DFT-PBEsol predicts that CoNi3GeSi3 (Pm) (-1% biaxial strain in the (001) plane) has a longest center-to-vertex distance in the Ge coordination polyhedron of 2.637 Å and an out-of-plane strain normal to (001) of 1.000 %.
DFT-PBEsol predicts that SnAsGe<sub>2</sub> (Pmm2, No. 25) (at 4 GPa) has a longest center-to-vertex distance in the Ge coordination polyhedron of 2.838 Å and a volume strain ε<sub>V</sub> of -4.715 %.
DFT-PBEsol predicts that iron digermanide (Fmmm, No. 69) (-2% biaxial strain in the (001) plane) has a longest center-to-vertex distance in the Ge coordination polyhedron of 3.052 Å and an out-of-plane strain normal to (001) of 1.181 %.
DFT-PBEsol predicts that Sn<sub>2</sub>SiGeO<sub>8</sub> (P1, No. 1) (+1.6% biaxial strain in the (010) plane) has a longest center-to-vertex distance in the Ge coordination polyhedron of 1.751 Å and an out-of-plane strain normal to (010) of -1.090 %.
DFT-PBE predicts that Si2GeO6 (C2) (-0.5% uniaxial strain along [010]) has a longest center-to-vertex distance in the Ge coordination polyhedron of 1.747 Å.
DFT (LDA) gives GeSi5 (C2/m) (-3% uniaxial strain along [010]) a longest center-to-vertex distance in the Ge coordination polyhedron of 2.388 Å and a mean transverse normal strain of 0.596 %.
rev-vdW-DF2 gives Ge<sub>4</sub>SSe<sub>3</sub> (Pmm2, No. 25) (at 4.5 GPa) a longest center-to-vertex distance in the Ge coordination polyhedron of 2.758 Å and a volume strain ε<sub>V</sub> of -9.959 %.
DFT-PBEsol predicts that Pt<sub>2</sub>GeSi (Pmn2<sub>1</sub>, No. 31) (-1.5% uniaxial strain along [010]) has a longest center-to-vertex distance in the Ge coordination polyhedron of 2.937 Å and a mean transverse normal strain of 0.546 %.
rev-vdW-DF2 predicts that SnGe<sub>3</sub>S<sub>2</sub>Se<sub>2</sub> (Pm, No. 6) (-2.4% uniaxial strain along [010]) has a longest center-to-vertex distance in the Ge coordination polyhedron of 2.664 Å and a mean transverse normal strain of 1.140 %.
DFT-PBEsol predicts that GeSi<sub>3</sub>O<sub>8</sub> (C2/m, No. 12) (+2.4% biaxial strain in the (001) plane) has a longest center-to-vertex distance in the Ge coordination polyhedron of 1.909 Å and an out-of-plane strain normal to (001) of -2.231 %.
DFT-PBEsol gives LaPdFeGe<sub>2</sub> (F222, No. 22) (-2.4% biaxial strain in the (001) plane) a longest center-to-vertex distance in the Ge coordination polyhedron of 2.622 Å and an out-of-plane strain normal to (001) of 2.771 %.
DFT-r2SCAN gives GeSi7 (Pm) (-1.2% uniaxial strain along [001]) a longest center-to-vertex distance in the Ge coordination polyhedron of 2.407 Å and a mean transverse normal strain of 0.217 %.
DFT-PBEsol predicts that SnGeSiSe6 (P2) (+1.6% biaxial strain in the (100) plane) has a longest center-to-vertex distance in the Ge coordination polyhedron of 2.425 Å and an out-of-plane strain normal to (100) of -2.116 %.
DFT-PBE gives TiTaSiGe (Pmmm, No. 47) a longest center-to-vertex distance in the Ge coordination polyhedron of 3.032 Å.
DFT-PBEsol predicts that Pt<sub>4</sub>GeSi<sub>3</sub> (Pmn2<sub>1</sub>, No. 31) (+1.2% biaxial strain in the (010) plane) has a longest center-to-vertex distance in the Ge coordination polyhedron of 2.940 Å and an out-of-plane strain normal to (010) of -1.198 %.
DFT-PBEsol gives Pd3Zn3SnGe (Pm) (+1.2% biaxial strain in the (001) plane) a longest center-to-vertex distance in the Ge coordination polyhedron of 2.942 Å and an out-of-plane strain normal to (001) of -1.665 %.